Simulation summary

Compound; Space group; Case; Method; Remark; Enthalpy with the I4/mmm phase taken as zero [meV/atom]
Al₂Cu; P4/mmm, no. 123; pressurized to 9 GPa; DFT-PBE; doubtful: it includes the strain energy of another functional's geometry; 148.9
stishovite (SiO2); P42/mnm; at 6 GPa; non-SCC DFTB (tight binding); -; -189.9
V₂Se₅; Pbam, no. 55; pressurized to 3 GPa; DFT (LDA); doubtful: it includes the strain energy of another functional's geometry; -327.0
Nb₂Se₅; Pbam, no. 55; pressurized to 2 GPa; revTPSS; doubtful: it includes the strain energy of another functional's geometry; -316.9
Nb₂S₅; P2/m, no. 10; pressurized to 7.5 GPa; PET-OMat-S (machine-learned potential); -; -532.3